r2SCAN meta-GGA gives a (001)-oriented surface of AgGeInS4 [Pna2_1, orthorhombic] a surface energy of 0.44 J/m2. r2SCAN+rVV10 predicts that a (010)-oriented surface of BaPtSe2 [Cmcm, orthorhombic] has a surface energy of 0.55 J/m2. r2SCAN meta-GGA predicts that a (211)-oriented surface of AcB6C3La2Ni6 [Immm, orthorhombic] (NSP calculation) has a surface energy of 1.47 J/m2. r2SCAN meta-GGA predicts that the (10-2) surface of Na3Ge3TaSi2O14 [P1] (remark: may be polar) has a surface energy of 1.25 J/m2. r2SCAN meta-GGA predicts that a (110)-oriented surface of Al3HNa4O12Si3 [P-43n, cubic] (remark: may be polar) has a surface energy of 1.25 J/m2. r2SCAN meta-GGA gives a (112)-oriented surface of InRh2Ta [I4/mmm, tetragonal] a surface energy of 1.61 J/m2. r2SCAN meta-GGA gives the (12-38) surface of TiTa3Re4 [R-3m] a surface energy of 3.59 J/m2. r2SCAN+rVV10 predicts that a (110)-oriented surface of O3RaTi [Pm-3m, cubic] has a surface energy of 1.12 J/m2. r2SCAN meta-GGA gives a (110)-oriented surface of AlGeO6Ta [Pbcn, orthorhombic] a surface energy of 1.44 J/m2. r2SCAN meta-GGA gives the (001) surface of AcRhSi3 [C2/m] a surface energy of 1.08 J/m2. r2SCAN meta-GGA predicts that the (0001) surface of Cu2SiO3 [P6/mmm] (remark: may be polar) has a surface energy of 1.21 J/m2. r2SCAN meta-GGA predicts that a (100)-oriented surface of calcium dichloride [Pa-3, cubic] (remark: perhaps lowered by a distortion) has a surface energy of 0.32 J/m2.